With r2SCAN + transition-state theory with a kT/h prefactor, we obtain for V_O near the Al2O3/In0.5Ga0.5As(001) interface (As-terminated In0.5Ga0.5As) (5.2 Å into the amorphous Al2O3 from interface 1, the upper As-terminated (001) face of In0.5Ga0.5As against Al2O3, total charge +1, reaction: H in the O vacancy → the vacancy + H on a nearby anion) (remark: one path at one site in one model; not checked against measurements) a log₁₀ of the forward reaction rate (s⁻¹) including zero-point energy at 125 °C of -26.8 and a log₁₀ of the forward reaction rate (s⁻¹) including zero-point energy at 400 °C of -10.4.